Simulation summary

- AlN (aluminum nitride) (Fm3̄m, no. 225), +1% strain applied along the [111] axis: PBE+D3 E(ε) − E(0) 1.649 meV per atom, uniaxial stress (tension positive) 6.711 GPa
- SnGeSeTe (R3m, no. 160), (112̄0) in-plane biaxial strain of +1%: PBE E(ε) − E(0) 1.008 meV per atom, average in-plane stress (σxx + σyy)/2 (tensile > 0) 0.645 GPa